Simulation summary

At the HSE03 level, Cu2CaGeTe4 [I-42m] (-2.4% biaxial strain in the (100) plane, other dimensions held) shows a calculated Eg (direct) of 1.602 eV, an elastic strain energy of 9.968 meV per atom and a mean in-plane normal stress in the tension-positive convention of -2.270 GPa. According to rVV10, YHBrI [P63mc] has a bulk modulus of 30 GPa. At the r²SCAN level, orthorhombic CsHg2InSe4 [I222, #23] shows an average volume per atom of 34.8 A^3/atom. According to LDA, hexagonal Ta2Mo3N5 [P-6m2, #187] has an average DOS within approximately ±0.2 eV of the Fermi level of 0.425 states/eV per atom. According to LDA, monoclinic Mg2Sn2Se3Te [Cm, #8] (biaxially strained by -3% in the (100) plane) has an average volume per atom of 23.7 A^3/atom. At the PBEsol level, monoclinic In4AlGaP2As4 [Cm, #8] (biaxially strained by +1.5% in the (001) plane) (remark: doubtful: the gap is so narrow that the bands may be crossed or inverted) shows a calculated electronic band gap of 0.05 eV. At the r²SCAN level, tetragonal GeSi2 [I41/amd, #141] (+1% uniaxial deformation along [100]) (remark: without LO-TO splitting) shows a top zone-centre optical mode of 490 cm-1. According to PBEsol, tetragonal KLi2AsS4 [I-42m, #121] (remark: without LO-TO splitting) has a top zone-centre optical mode of 404 cm-1.